Simulation summary

Formula & Symmetry & Method & Result \\
\hline
Br$_6$LiU & C2 & HSE & calculated direct gap E$_g$^dir 2.72 eV \\
blödite-type Na$_2$Zn(SO$_4$)$_2$·4H$_2$O & - & HSE & calculated direct gap E$_g$^dir 7.02 eV; calculated E$_g$^SOC 6.92 eV \\
Cd$_2$NpO$_8$Rh & Cmmm & HSE & calculated direct gap E$_g$^dir 1.92 eV \\
C$_{10}$H$_{10}$AgF$_6$N$_4$PS & P2$_1$2$_1$2 & HSE & calculated direct gap E$_g$^dir 4.04 eV; calculated E$_g$^SOC 3.98 eV \\
Br$_4$I$_2$PuRb$_2$ & C2/m & r2SCAN+U & calculated direct gap E$_g$^dir 1.11 eV; calculated E$_g$^SOC 0.96 eV \\
LaAg$_3$(CN)$_6$·3H$_2$O & P6$_3$/mcm & HSE & calculated direct gap E$_g$^dir 3.24 eV; calculated E$_g$^SOC 3.20 eV \\
Tl2ZnGeSe4 & I-42m & HSE & calculated direct gap E$_g$^dir 0.91 eV; calculated E$_g$^SOC 0.71 eV; calculated spin-orbit-corrected direct band-gap energy 0.71 eV \\
GaCdCsF$_{6}$ & Imma, no. 74 & HSE & calculated direct gap E$_g$^dir 6.20 eV; calculated E$_g$^SOC 6.19 eV \\
Al$_3$F$_{19}$Sr$_5$ & I4/m & HSE & calculated direct gap E$_g$^dir 9.32 eV; calculated E$_g$^SOC 9.30 eV \\
CuInMg$_2$S$_4$ & I$\bar{4}$2m & HSE & calculated direct gap E$_g$^dir 2.41 eV; calculated E$_g$^SOC 2.38 eV \\
CoN$_2$Sr$_2$ & C2/m & r²SCAN & calculated direct gap E$_g$^dir 0.62 eV \\
CoCrMgS$_4$ & Imma & HSE & calculated direct gap E$_g$^dir 2.00 eV \\